SiH3SiHSiH3 adsorbed on Si-terminated MnP-type RhSi(011) (axes b < a < c) precovered with 4.4 PF3 per nm², surface cell area 1.58 nm² by rev-vdW-DF2 (remark: this method missed its lab check on clean surfaces; an adsorbed state may be short-lived) → formation energy (against SiH4(g) and H2(g)) 0.20 eV
bare AlN(10$\bar{1}$0) facet, reaction TiCl4 → TiCl3* + Cl* (dissociative adsorption), 0.93 nm² surface cell by r²SCAN+rVV10 (remark: other bonds change too; that state lies past the path's highest saddle) → zero-point correction to the adsorption energy before reaction 0.01 eV
clean monoclinic HfO$_2$(001) slab, F atom (bonded to Mo; F-Mo 1.81 Å; one of 2 alike) of intact adsorbed MoF6, surface concentration Γ = 0.95 nm⁻² by r²SCAN+rVV10 (remark: the surface is metastable, as it has a lower form; partly dissociated, with a bond stretched by over 18%; at best metastable, as a reacted form is lower; a bond of the surface opens) → height above the adsorbate-free surface's top heavy atom 2.0 Å
hafnium diboride (P6/mmm), Re diffusing interstitially by PBEsol on r²SCAN geometries (remark: not checked against measurements; may not be converged with the cell's size) → solution energy at the highest saddle (against bulk Re) 14.98 eV
*CH$_3$CH$_2$CH$_2$CH → *CH$_3$CH$_2$CH$_2$C + *H over Pt(111) by rev-vdW-DF2 (remark: not checked against measurements) → reaction energy (each species adsorbed separately) -0.79 eV
2×1-reconstructed (100) face of germanium with each row consisting of identically oriented OH–Ge–Ge–H dimers, band of the Ge-O stretch of OH bonded to Ge (3 modes per cell) at the reacting site after the step O-H* + SiMe3(NMe2) → O-SiMe3* + HNMe2, cell area 1.3 nm² by PBEsol (remark: the product may have lower forms) → mean length of the stretching bonds 1.816 Å
bare C54-TiSi2(001), surface Ti atom (bonded to 5 Si, and to Br of the adsorbate; 0.1 Å above the adsorbate-free surface's top heavy atom) beside adsorbed atomic Br, coverage 0.64 per nm² by PBEsol ΔSCF on r²SCAN+rVV10 geometries (remark: its lab check passed, but had no case like this; the thin slab distorts; the surface is metastable, as it has a lower form; includes a rearrangement of the slab; its calibration, in a metal, may not carry over; a bond of the surface opens) → core-level Ti 2p3/2 binding energy (from the Fermi level, calibrated to one measured line) 454.12 eV
4H-silicon carbide (P6$_3$mc), complex formed by As at the Si position and Sc at the Si position (As$_\text{Si}$–Sc$_\text{Si}$), 4H polytype, charge +1, spin 1/2, on the hexagonal site of Si and the quasi-cubic site of Si, about Cs symmetry, nucleus: C with 4 Si at 1.90 to 1.94 Å and 1 Sc at 2.89 Å, 3.18 Å from the atom with the most spin by HSE06 → principal ¹³C hyperfine value (smallest in size) 1.13 MHz, principal ¹³C hyperfine value (middle in size) 1.53 MHz, principal ¹³C hyperfine value (largest in size) 10.9 MHz, core-polarization part of the isotropic ¹³C hyperfine coupling -3.37 MHz